First-principles data

RhAgRu6 intermetallic [#10] was studied in MACE-MPA-0 (machine-learned potential), where its K0 equals 263 GPa. Within WC, the strontium manganese arsenide SrMnAs2 [#139] (1.5 GPa) is found to have a calculated band gap Eg of 0.00 eV. Within HSE06 hybrid DFT, In3CuAl3Ge2 [P-62m] is found to have a volume per atom of 19.5 Å³ per atom. Gd2Mn2O7 [C2/m] was studied in MS-B86bl, where its net spin moment equals 1.82 μB per atom. NiZn2Al intermetallic [#194] (lattice parameters set to PtZn2Al values) was studied in optB86b-vdW, where its electronic DOS in a window of about ±0.2 eV centered on the Fermi energy equals 0.280 states/eV per atom. CoNiFeCu intermetallic [#25] (+1.5% biaxial strain parallel to (001)) was studied in r2SCAN meta-GGA, where its net spin moment equals 1.33 μB per atom. Within DFT (PBEsol), RbBiSTe [#160] is found to have a K0 of 33 GPa. Na2ZnSiTe4 [I-4] was studied in TASK, where its electron effective mass equals 1.28 m₀.